Simulation summary

## diamond cubic Si [Fd-3m], interstitial vanadium (V, which isn't a vacancy), charge +2, spin 3/2, about Td symmetry, nucleus: Si with 4 Si at 2.35 to 2.36 Å, 4.53 Å from the atom with the most spin, mean of 12 alike
r2SCAN on HSE06 geometries results
remark: the isotropic part lacks core polarization
A_iso(²⁹Si): -0.10 MHz
axial component b of the ²⁹Si hyperfine tensor (A∥ = a + 2b): 0.17 MHz